formula  space group  system  method  result
ZnSnSbBi  R3m  (11-20) surface, 6.8 Å film  r2SCAN  mean nearest-neighbour (NN) spacing 2.733 Å; distance between the top and bottom atomic planes of the slab 5.201 Å; min. internuclear distance 2.662 Å
(010) ZnCd₂PbSe₄ surface  Cm, #8  4.2 Å film  HSE06  mean nearest-neighbour (NN) spacing 2.511 Å; distance between the top and bottom atomic planes of the slab 3.372 Å; min. internuclear distance 2.372 Å
(010) MoWZrN₂ surface  Cc, #9  10.4 Å film  r2SCAN  mean nearest-neighbour (NN) spacing 2.085 Å; distance between the top and bottom atomic planes of the slab 9.668 Å; min. internuclear distance 1.978 Å
ScAu3  Pmmn  (100) surface, 9.6 Å film  r2SCAN  mean nearest-neighbour (NN) spacing 2.862 Å; distance between the top and bottom atomic planes of the slab 7.412 Å; min. internuclear distance 2.823 Å
Sn₆Ir₄Zr  -  film, in (001) orientation,, about 10 Å thick (on the ordered crystal's own axes), with Pb for the outermost Sn  PBEsol  mean nearest-neighbour (NN) spacing 2.656 Å; vertical distance between the top and bottom atoms 9.536 Å; nearest-neighbor distance between a substituted site and the rest of the film 2.847 Å
RuIrCu  P4/nmm  (101) surface, 10.4 Å film  r2SCAN  mean nearest-neighbour (NN) spacing 2.549 Å; distance between the top and bottom atomic planes of the slab 9.276 Å; min. internuclear distance 2.448 Å
(010) NiCoGe₂ surface  Pmn2₁, #31  15.9 Å film  r2SCAN  mean nearest-neighbour (NN) spacing 2.326 Å; distance between the top and bottom atomic planes of the slab 14.88 Å; min. internuclear distance 2.306 Å
(101̄0) Sn₅Mg surface  P6̄2m, #189  19.7 Å film  PBEsol  mean nearest-neighbour (NN) spacing 3.115 Å; distance between the top and bottom atomic planes of the slab 17.54 Å; min. internuclear distance 3.062 Å
(110) full-Heusler SnNi₂Hf surface  -  4.4 Å film  r2SCAN  mean nearest-neighbour (NN) spacing 2.556 Å; distance between the top and bottom atomic planes of the slab 2.561 Å; min. internuclear distance 2.525 Å
Ca2YZn3  P4/mmm  (110) surface, 7.6 Å film  r2SCAN  mean nearest-neighbour (NN) spacing 3.039 Å; distance between the top and bottom atomic planes of the slab 5.312 Å; min. internuclear distance 2.943 Å
(101) Cu₄MgCa₂ surface  I4/mcm, #140  6.0 Å film  r2SCAN  mean nearest-neighbour (NN) spacing 2.543 Å; distance between the top and bottom atomic planes of the slab 5.263 Å; min. internuclear distance 2.314 Å
Zn₆Ir₃Mg₂  -  film, in (100) orientation,, about 9 Å thick (on the ordered crystal's own axes), with In for the outermost Mg  PBEsol  mean nearest-neighbour (NN) spacing 2.571 Å; vertical distance between the top and bottom atoms 8.125 Å; nearest-neighbor distance between a substituted site and the rest of the film 2.754 Å
(010) AlIr₂Mg₂ surface  Immm, #71  11.1 Å film  r2SCAN  mean nearest-neighbour (NN) spacing 2.508 Å; distance between the top and bottom atomic planes of the slab 10.31 Å; min. internuclear distance 2.354 Å
In₂Bi₂Sb₂Te₉  Cm, #8  free-standing 2D crystal, 2 layers  r2SCAN+D3(BJ)  mean nearest-neighbour (NN) spacing 2.986 Å; vertical distance between the top and bottom atoms 17.78 Å; mean interlayer distance 10.36 Å
(010) Ni₃W₄ surface  Cm, #8  5.3 Å film  r2SCAN  mean nearest-neighbour (NN) spacing 2.449 Å; distance between the top and bottom atomic planes of the slab 3.969 Å; min. internuclear distance 2.345 Å
Sr4Au2N  I4/mmm  (100) surface, 10.1 Å film  PBEsol  mean nearest-neighbour (NN) spacing 2.680 Å; distance between the top and bottom atomic planes of the slab 7.883 Å; min. internuclear distance 2.384 Å
(110) Ga₄Co₂Zr₃ surface  C2/m, #12  14.9 Å film  r2SCAN  mean nearest-neighbour (NN) spacing 2.451 Å; distance between the top and bottom atomic planes of the slab 13.54 Å; min. internuclear distance 2.329 Å
Sc2PdAu  P4/mmm  (110) surface, 9.4 Å film  r2SCAN  mean nearest-neighbour (NN) spacing 2.768 Å; distance between the top and bottom atomic planes of the slab 7.115 Å; min. internuclear distance 2.665 Å
(110) YSrO surface  C2/m, #12  7.8 Å film  r2SCAN  mean nearest-neighbour (NN) spacing 2.778 Å; distance between the top and bottom atomic planes of the slab 6.695 Å; min. internuclear distance 2.146 Å
(101) Cu₄Pt₅Mo surface  P4/mmm, #123  10.9 Å film  r2SCAN  mean nearest-neighbour (NN) spacing 2.539 Å; distance between the top and bottom atomic planes of the slab 10.63 Å; min. internuclear distance 2.397 Å
CaLaCo4As4  P4/mmm  (101) surface, 14.8 Å film  PBEsol  mean nearest-neighbour (NN) spacing 2.413 Å; distance between the top and bottom atomic planes of the slab 13.91 Å; min. internuclear distance 2.194 Å
CaLaYAg  P4mm  (110) surface, 5.1 Å film  r2SCAN  mean nearest-neighbour (NN) spacing 3.000 Å; distance between the top and bottom atomic planes of the slab 2.728 Å; min. internuclear distance 2.878 Å
(110) Ru₂WSi surface  P4/mmm, #123  4.0 Å film  r2SCAN  mean nearest-neighbour (NN) spacing 2.506 Å; distance between the top and bottom atomic planes of the slab 2.197 Å; min. internuclear distance 2.489 Å
(001) Ag₄Au surface  I4/mmm, #139  10.3 Å film  r2SCAN  mean nearest-neighbour (NN) spacing 2.870 Å; distance between the top and bottom atomic planes of the slab 8.217 Å; min. internuclear distance 2.867 Å
InBiSb₂Te₆  Pm, #6  free-standing 2D crystal, 1 layer  r2SCAN+D3(BJ)  mean nearest-neighbour (NN) spacing 2.994 Å; vertical distance between the top and bottom atoms 7.371 Å; unit-cell edge length a 4.279 Å; length of lattice vector b 7.406 Å
(110) SnTa₈ surface  I4/mmm, #139  20.8 Å film  r2SCAN  mean nearest-neighbour (NN) spacing 2.825 Å; distance between the top and bottom atomic planes of the slab 18.49 Å; min. internuclear distance 2.768 Å
Ca5Au4Ge  P4/mmm  (110) surface, 5.0 Å film  r2SCAN  mean nearest-neighbour (NN) spacing 2.934 Å; distance between the top and bottom atomic planes of the slab 2.816 Å; min. internuclear distance 2.921 Å
(100) Ga₃NiLa surface  I4̄m2, #119  4.2 Å film  r2SCAN  mean nearest-neighbour (NN) spacing 2.479 Å; distance between the top and bottom atomic planes of the slab 2.656 Å; min. internuclear distance 2.379 Å
(101) AgBa₂ surface  I4/mmm, #139  11.7 Å film  r2SCAN  mean nearest-neighbour (NN) spacing 3.328 Å; distance between the top and bottom atomic planes of the slab 10.95 Å; min. internuclear distance 3.297 Å
SrRh2Al2  P4/nmm  (100) surface, 4.3 Å film  r2SCAN  mean nearest-neighbour (NN) spacing 2.529 Å; distance between the top and bottom atomic planes of the slab 3.857 Å; min. internuclear distance 2.445 Å
LiReO3  R3c  (11-20) surface, 5.1 Å film  r2SCAN  mean nearest-neighbour (NN) spacing 1.870 Å; distance between the top and bottom atomic planes of the slab 4.373 Å; min. internuclear distance 1.741 Å
MoVC2  -  (10-10) film, about 10 Å thick, with Ge for the outermost C  PBEsol  mean nearest-neighbour (NN) spacing 2.119 Å; vertical distance between the top and bottom atoms 10.65 Å; nearest-neighbor distance between a substituted site and the rest of the film 2.629 Å